First-principles data

With optB88-vdW//rev-vdW-DF2, we obtain for Mo((CH3)3CN)(N(CH3)2)2 adsorbed on Mo(110) precovered with 9.1 O per nm² (1.75 nm² surface supercell) (remark: the same calculation in rev-vdW-DF2 missed its lab check on clean surfaces) an E_form using solid Mo and CH4, NH3 and H2 gases as references of 3.86 eV and a change in E_ads with respect to the pristine surface (positive = less strongly bound) of 0.68 eV.
With RPBE//rev-vdW-DF2, we obtain for adsorbed NH3 on Ru(0001) with preadsorbed O at 5.9 atoms/nm² (1.02 nm² surface supercell) (remark: the same calculation in rev-vdW-DF2 missed its lab check on clean surfaces) an adsorption energy ΔE_ads (exothermic negative) of -0.93 eV and a change in E_ads with respect to the pristine surface (positive = less strongly bound) of -0.29 eV.
With LDA, we obtain for Y-doped, O-deficient tetragonal ZrO2 (P42/nmc) with Y on 6.25% of cation sites and compensating vacancies on 1.56% of O sites (polar-phase (111) in-plane lattice, ε∥ = -2%, this phase in its lowest-energy epitaxial orientation, single quasirandom Zr30Y2O63 supercell) (remark: the same calculation in r2SCAN+rVV10 missed its lab check) an average clamped static dielectric constant of 35.3, an out-of-plane static permittivity at fixed strain, fourfold axis about 55° from the film normal of 42.2, a lowest principal static dielectric constant at constant strain of 23.3, a middle eigenvalue of the static dielectric tensor at fixed strain of 32.9 and a highest principal static k value at fixed strain of 49.7.
With RPBE//r²SCAN+rVV10, we obtain for the reaction In* + 3 F* + CH4(g) → In vacancy + InF2(CH3)(g) + HF(g) at a top In atom (originally bonded to 3 O and 3 F) on F-terminated bixbyite In2O3(111) (3.4 F nm⁻²) (surface unit cell of 1.78 nm²) (remark: r2SCAN+rVV10 missed its lab check on which materials etch) a net reaction energy per atom removed of 4.27 eV.